| Crystal | System | Theory | Remark | Integrated IR absorption intensity per cell, polarised along the surface normal [km/mol] |
|---|---|---|---|---|
| Si(100)-(2×1) with the dangling bond of each dimer atom saturated by H | band of the bend of CH bonded to two C and Ru (the 5th highest in wavenumber of 6 such; 2 modes per cell) at the reacting site after the step Si-H* + RuCp2 → Si-Ru(C5H5)* + CpH, cell area 1.2 nm² | PBEsol | not checked against measurements; the product may have lower forms | 0.1 |